r²SCAN ΔSCF run on amorphous oxide of Ga and Zn in the atomic ratio 2:1, O atom (of a hydroxyl; neighbours Ga at 1.93 Å (which has 5 O), Zn at 2.08 Å (5 O), Zn at 2.16 Å (5 O); H at 0.973 Å; 0.97 Å from the defect) at interstitial H (charge +1; as a hydroxyl; nearest metals Zn at 2.4 Å, Ga at 2.4 Å, Ga at 2.5 Å, Zn at 2.6 Å and Ga at 2.7 Å) (remark: a learned potential made the glass; without the cell's charged background, about 0.2 eV higher per unit of positive charge) finished: O 1s binding energy relative to the average for oxygen in the defect-free film = 1.31 eV
DD-PBE0 on HSE06 geometries run on hexagonal gallium nitride, Pb_Ga, charge 0, spin 1/2, about C3v symmetry, nucleus: Ga with 4 N at 1.93 to 1.95 Å, 6.78 Å from the atom with the most spin, mean of 6 alike finished: ⁶⁹Ga quadrupole coupling constant = 3.81 MHz, spin density integrated over the atom's Voronoi cell = 0.001 electrons
a mean-field microkinetic model on RPBE//rev-vdW-DF2 (worse than guessing on published processes) run on thermal ALD of Ti5Si3 on Si/Ti-terminated Ti5Si3(0001) from TiF4, then Si3H8, doses: 10 Pa for 2 s then 100 Pa for 10 s, with 5 s purges (remark: this model missed its lab check; some by-products' volatility is assumed; self-limited growth, off the film's composition) finished: net Si growth per cycle at 100 °C = 2.4 atoms/nm², net Ti growth per cycle at 100 °C = 1.2 atoms/nm², net Si growth per cycle at 200 °C = 1.4 atoms/nm², net Ti growth per cycle at 200 °C = 0.69 atoms/nm², net Si growth per cycle at 300 °C = 1.1 atoms/nm², net Ti growth per cycle at 300 °C = 0.53 atoms/nm²
rev-vdW-DF2 run on CH3O/Rh(100) finished: smallest bond length between O of the adsorbate and Rh of the surface = 2.06 Å, maximum C-H bond length within the adsorbate = 1.11 Å, carbon–oxygen bond length in the adsorbate = 1.43 Å